Calculated properties

compound  system  theory  remark  result
BH(PH$_3$)⁻ formation by electron attachment to gas-phase BH$_2$(PH$_3$) with loss of a neutral hydrogen atom  -  r²SCAN-D4//ωB97X-D3(BJ)  not checked against measurements  thermochemical threshold energy at 0 K 3.65 eV
non-crystalline In–Ga–Zn oxide with [In]:[Ga]:[Zn] = 2:1:3  Zn atom (bonded to 3 O; 3.29 Å from the defect) at interstitial H (charge -1; as H on metal; nearest metals In at 1.8 Å, In at 2.5 Å, In at 2.9 Å, In at 3.2 Å and Zn at 3.3 Å)  HSE06 on r²SCAN geometries  such values missed their lab check; a learned potential made the glass; usually not the lowest form at this charge  quadrupole coupling C_Q of ⁶⁷Zn 49.7 MHz
reaction Al(C2H5)2(dmap)* → Al(C2H5)2* + dmap* on Al/Ni-terminated NiAl(110)  dmap: 1-dimethylamino-2-propoxide  optB88-vdW//rev-vdW-DF2  this method puts whole depositions too far uphill  reaction energy (each species adsorbed separately) 0.55 eV
reaction of HF with Si(NH$_2$)$_3$–N(CH$_3$)SiH$_3$ (model compound for SiCN) that cleaves the Si–N linkage in aqueous solution  3 further explicit waters, etchant at 1 mol/L, associative path  r²SCAN-D4/SMD//B3LYP-D4  this method missed its lab check; probably overstates the barrier, as another protonated group would leave first; ωB97M-V's Si-N barriers are far below those from measured etch rates  Gibbs energy barrier at 25 °C (largest rise from the reactants or any minimum reached first) 40.4 kJ/mol; log10 of the Eyring rate per bond in s⁻¹ (25 °C, 1 mol/L of etchant) 5.7